We ran r2SCAN+rVV10 on Sr₂Ge₄Te₅S (C2/m, #12) and found that its hole effective mass (harmonic mean over directions) is 0.147 mₑ.